Simulation summary

Task: estimate the r²SCAN-D4//ωB97X-D3(BJ) result for the electron-attachment-induced fragmentation of vapor-phase AuCl3 into AuCl2⁻ and neutral Cl (remark: not checked against measurements).
Answer: 0 K thermochemical limit for the reaction -2.71 eV

Task: estimate the optB88-vdW//rev-vdW-DF2 result for the elementary step MoF2* → MoF* + F* on C-covered Mo(110) with 10.7 preadsorbed C atoms per nm² (1.12 nm² surface supercell) (remark: this method puts whole depositions too far uphill; the surface itself rearranges; the layer rearranges into a higher form than its reference, and a lower one may exist; the layer rearranges into a lower form than its reference; the layer has a lower arrangement that the search missed; may include a further rebuilding of the surface).
Answer: reaction energy at infinite separation of the adsorbed species 0.46 eV

Q: What does rev-vdW-DF2//r²SCAN+rVV10 give for H2S on the fully Si–H terminated 4H-SiC(0001) surface (molecularly adsorbed at 1.02 per nm²) (remark: not checked against measurements)?
A: The E_ads (negative for stable adsorption) is -0.12 eV.

Q: What does ωB97M-V//ωB97X-D3(BJ) give for gaseous c-C4H2F6 (name: 1,1,2,2,3,3-hexafluorocyclobutane)?
A: The F 2p character of the orbital vacated on vertical ionization is 51 %, the C 2p character of the orbital vacated on vertical ionization is 42 %, the proportion of the orbital losing an electron on vertical ionization that is not described by the free atoms' occupied shells is 6 % and the r_rms (ionized orbital, vertical ionization) is 1.8 angstrom.

Task: estimate the optB88-vdW//rev-vdW-DF2 result for the reaction Ti(CH2)(CH3)* → Ti(CH3)* + CH2* on Si-terminated TiSi(210) (axes b < c < a) (remark: this method puts whole depositions too far uphill).
Answer: reaction energy at infinite separation of the adsorbed species 0.43 eV

Task: estimate the B2GP-PLYP-D3(BJ)//ωB97X-D3(BJ) result for the gas-phase ion-pair formation e⁻ + ZnCl(iPr-amd) → Zn(iPr-amd)⁺ + Cl⁻ + e⁻ (iPr-amd: N,N'-diisopropylacetamidinato) (remark: not checked against measurements).
Answer: 0 K thermochemical limit for the reaction 7.47 eV

Q: What does r²SCAN give for Cl impurity at the coincidence interface of (111)-oriented Cu and (0001)-oriented Ti (0.66 nm² of interface per solute atom, supercell with 4:3 surface cells, rotation angle 30°, in-plane strains in Ti of -0.6% and -0.6%) (remark: not checked against measurements; an idealized interface, with no sites tried inside the Ti; a lower, rearranged form isn't counted)?
A: The E_seg at the most favorable segregation site, relative to a substitutional site in bulk Cu (negative if bound) is -1.34 eV.

Task: estimate the PBEsol ΔSCF on r²SCAN+rVV10 geometries result for a surface Zn atom (bonded to 5 O; 1.1 Å below the surface's top heavy atom; one of 6 alike) of hydroxylated (0001) surface of wurtzite ZnO with 5.6 bridging OH groups per nm² (remark: the slab has an unscreened polarization field; the slab's own field lowers the top's lines by roughly 0.2 eV against the substrate's).
Answer: ΔBE(Zn 2p3/2) vs. the substrate peak 0.35 eV

Q: What does HSE06 (relaxed in HSE06) give for interstitial H in amorphous Ga-Zn oxide (Ga:Zn = 1:5) (remark: a learned potential made the glass; not checked against measurements; the RPA puts such levels lower in energy; some of its traps are shallow in r2SCAN, and may ionise in a larger cell)?
A: The standard deviation among sites of the thermodynamic charge transition level (+1/-1) is 0.20 eV and the transition energy E(+1/-1), standard deviation over sites, after any downhill jump in each charge state is 0.20 eV.

Q: What does rev-vdW-DF2 give for subsurface interstitial N under the Al-terminated θ-CuAl2(001) surface (the most weakly bound atom of an adsorbed layer of 9.6 N atoms/nm² (7 per cell), with the others left on the surface, most stable site up to 2.15 Å deep) (remark: the layer reconstructs the surface, and other reconstructions may be lower; a whole plane shifted sideways, so it may depend on the slab's size; metastable, as a structure with another adatom moved lies lower)?
A: The vertical position of N above the clean surface's outermost atoms is -1.38 angstrom, the shortest N–Al distance is 1.89 angstrom, the distance d_N–N to the nearest neighbouring N of the overlayer is 3.00 angstrom and the q_Bader(N) is -2.31 e.

Task: estimate the HSE06 ΔSCF on r²SCAN+rVV10 geometries result for a surface Hf atom (bonded to 4 F and 4 O; 2.2 Å below the adsorbate-free surface's top heavy atom; one of 2 alike) beside reacted HfI4 (split into HfI3 (on F) and I (on Hf)) on fluorinated m-HfO2(-111) slab with 18.3 F atoms per nm² of surface (adsorbate coverage of 0.76 per nm²) (remark: its lab check passed, but had no case like this; the surface is metastable, as it has a lower form; its calibration, in a metal, may not carry over; other products may be lower; less sure, as electrons probably drifted into a level that the hole pulls down; less sure for a transition metal in a compound).
Answer: Hf 4f7/2 XPS binding energy referred to the vacuum level of the surface before adsorption and calibrated to a single measured peak 24.86 eV

Task: estimate the LDA result for wurtzite AlN co-doped with Be (8.33% of cation sites) and Sn (8.33% of cation sites) (single-domain, fully relaxed Al40Be4Sn4N48 supercell, one special quasi-random structure) (remark: the same calculation in r2SCAN+rVV10 missed its lab check).
Answer: piezoelectric charge coefficient (d33) 6.9 pm/V, piezoelectric charge coefficient (d31) -2.8 pm/V, piezoelectric charge coefficient (d15) -3.4 pm/V and effective piezoelectric coefficient d33,f of a clamped film along c 5.07 pm/V

Task: estimate the PBEsol on HSE06 geometries result for Pt on Si's site next to interstitial C in diamond cubic Si (Fd-3m) (charge +1, spin 1/2, about Cs symmetry, nucleus: Pt with 5 Si at 2.40 to 2.68 Å, part of the defect, 3.6 Å from the atom with the most spin) (remark: transition-metal guests' couplings missed their lab check).
Answer: isotropic hyperfine interaction a_iso with platinum-195 -6.61 MHz and axial component (A∥ − A_iso)/2 of the ¹⁹⁵Pt hyperfine tensor 17.5 MHz

Task: estimate the RPBE//rev-vdW-DF2 result for tmeda adsorbed on Ni/Si-terminated NiSi(111) (tmeda: tetramethylethylenediamine) (remark: the same calculation in rev-vdW-DF2 missed its lab check).
Answer: adsorption energy (negative values indicate binding) 0.08 eV and reaction energy to form it from the gases CH4, NH3 and H2 7.24 eV

Q: What does RPBE//rev-vdW-DF2 give for MoO(OH)Br2(ads) on hex. MoSi2(10-11) (Si-term.) (remark: the same calculation in rev-vdW-DF2 missed its lab check)?
A: The energy of formation from Mo(s), HBr(g), H2O(g) and H2(g) is -2.21 eV.

Q: What does r²SCAN give for Sc incorporated on the Ga sublattice complexed with a N vacancy in wurtzite gallium nitride (overall spin moment 0 μB when the defect charge is +1, 1 μB when it is 0) (remark: such values missed their lab check)?
A: The Franck–Condon relaxation energy in charge state +1 after a vertical transition from charge state 0 is 0.61 eV, the Huang-Rhys parameter for charge state +1, from the relaxed geometry of charge state 0 is 19, the effective vibrational quantum ħΩ at charge +1 along the generalized coordinate Q between charge states +1 and 0 is 27 meV, the Franck–Condon relaxation energy in charge state 0 after a vertical transition from charge state +1 is 0.59 eV, the Huang-Rhys parameter for charge state 0, from the relaxed geometry of charge state +1 is 18 and the effective vibrational quantum ħΩ at charge 0 along the generalized coordinate Q between charge states +1 and 0 is 28 meV.

Task: estimate the PBE0-D3(BJ)//ωB97X-D3(BJ) result for gaseous MoF(OH) (name: fluoro(hydroxo)molybdenum) (remark: not checked against measurements; a ground state's spin is unsure).
Answer: electron affinity (adiabatic) 0.95 eV and anion VDE 1.62 eV

Q: What does ωB97X-D3(BJ) give for the product-side complex on the gas-phase ligand-exchange pathway from HfF4 + AlH(CH3)2 to HfHF3 + Al(CH3)2F (total electron spin 0)?
A: The Al-F internuclear distance for the bond formed in going from reactants to products is 1.83 angstrom and the Mayer bond order of the Al–F bond formed in the reaction is 0.56.

Task: estimate the LAK ΔSCF on r²SCAN geometries result for an Al atom (bonded to 5 O at 1.81 to 2.02 Å; 3.9 Å into the amorphous Al2O3 from the electrode's outer plane) in a stack of amorphous Al2O3 between Pt(111) electrodes (remark: atoms' shifts narrowly missed their lab check; one small model of the interface; the shift's zero is unsure by a few tenths of an eV; the frozen core made Al's shifts 12% off in test molecules).
Answer: Al 2p binding energy shift relative to the average in amorphous Al2O3 at 3 to 5.5 Å from the metal 0.24 eV

Q: What does r²SCAN give for phosphorus replacing nickel at a Σ5 (210)[001] symmetrical tilt boundary in CsCl-structured NiAl (solute concentration per unit boundary area: 2.73 nm⁻²)?
A: The minimum P–Ni separation is 2.19 angstrom, the minimum P–Al separation is 2.46 angstrom, the q_Bader(P solute) is -1.65 e and the expansion normal to the boundary relative to the clean boundary is 0.09 angstrom.

Task: estimate the rev-vdW-DF2 result for H2 adsorbed on Al/Co-terminated CoAl(110) (remark: some starts fell apart, so it may be short-lived).
Answer: vibrational zero-point energy change accompanying adsorption 0.03 eV, Bader charge on the adsorbate (net) -0.02 e, work-function difference between the surface with and without the adsorbate, one adsorbate per 0.91 nm² -0.01 eV and highest adsorbate normal-mode frequency (harmonic approximation) 4266 cm^-1

Task: estimate the scalar-relativistic Hartree-Fock result for a single gas-phase pair of neutral Ne and Cl atoms (lowest state found, classical two-body scattering using the repulsive portion of V(R), COM collision energy) (remark: not checked against measurements).
Answer: σMT(E = 100 eV) 2.32 Å², σMT(E = 300 eV) 1.31 Å², σMT(E = 1000 eV) 0.603 Å² and σMT(E = 3000 eV) 0.239 Å²

Q: What does HSE06-D3//r²SCAN+rVV10 give for ClF3 on amorphous Al2O3 (7.2 F per nm²) (molecularly adsorbed at 0.90 per nm²) (remark: not checked against measurements; partly dissociated, with a bond stretched by over 18%; one small patch, and a learned potential made the glass; the surface is metastable, as it has a lower form; a bond of the surface opens)?
A: The E_ads (negative for stable adsorption) is -1.31 eV.

Task: estimate the r²SCAN+rVV10 result for a Zn atom (bonded to 3 Ir of the surface) of the adsorbed product of the step ZnEt* → Zn* + Et* (earlier: ZnEt2 dissociates at its bond to Et) on pristine Ir(111) (adsorbate coverage of 0.98 per nm²) (remark: the product may have lower forms).
Answer: minimum adsorbate–substrate bond length d(Zn–Ir) 2.49 angstrom, length of the longest bond from zinc to surface iridium 2.56 angstrom and height relative to the topmost heavy atom of the surface before adsorption 2.0 angstrom